DFT results

PBE predicts that Nb2SiTe4 [P21/c] has a formation energy of -0.50 eV per atom. PBE gives MnRhIr2 [P4/mmm] a formation energy of -0.16 eV per atom. r²SCAN+U predicts that Li3Ni2In3O8 [F222] has a formation energy of -1.79 eV per atom. r²SCAN+U gives La2NiPtO6 [P21/c] a formation energy of -2.46 eV per atom. r2SCAN predicts that TiTcSi2 [Pmc21] has a formation energy of -0.56 eV per atom. PBE gives iron trialuminide (FeAl3) [P42/mnm] a formation energy of -0.32 eV per atom. When FeAl3 (C2/m) is measured, the formation enthalpy is -105 kJ/mol (298 K). r²SCAN+rVV10 gives KLa2CuS6 [C2/c] a formation energy of -1.60 eV per atom. PBE gives Gd6NiSb2 [P-62m] a formation energy of -0.67 eV per atom. HSE06 predicts that K2NaInAs2 [Ibam] has a formation energy of -0.57 eV per atom. r²SCAN+U+rVV10 gives Ac2MgO4 [I4/mmm] a formation energy of -3.36 eV per atom. HSE06 predicts that RbBiF4 [P-3m1] has a formation energy of -2.59 eV per atom. PBE predicts that Er2RhPt [P4/mmm] has a formation energy of -1.07 eV per atom. r²SCAN+rVV10 predicts that Ti2AsTe2 [R-3m] has a formation energy of -0.94 eV per atom. r2SCAN predicts that MnNiRhGe [F-43m] has a formation energy of -0.38 eV per atom. PBE predicts that LaTeI [Pnma] has a formation energy of -1.49 eV per atom. PBE gives ThFeNi2Pt2 [Cmmm] a formation energy of -0.64 eV per atom. r2SCAN gives Nb5B2P [P4/mbm] a formation energy of -0.54 eV per atom. r2SCAN predicts that RbFe(CO3)2 [R-3m] has a formation energy of -1.64 eV per atom. r2SCAN gives Re5Ni [P-62m] a formation energy of -0.03 eV per atom. r²SCAN+rVV10 predicts that AcSn2Br7 [Cmc21] has a formation energy of -1.42 eV per atom. r2SCAN predicts that Ba2AuP [P63/mmc] has a formation energy of -1.03 eV per atom. PBE gives Te [Pm-3m] a formation energy of 0.05 eV per atom. Experiment gives Te (amorphous) a formation enthalpy of 2.7 kcal/mol, or 0.117 eV/atom (298 K, amorphous precipitate). r²SCAN+U gives Li7Fe4O12 [P1] a formation energy of -1.74 eV per atom. PBEsol predicts that ThRuP [P63/mmc] has a formation energy of -1.05 eV per atom.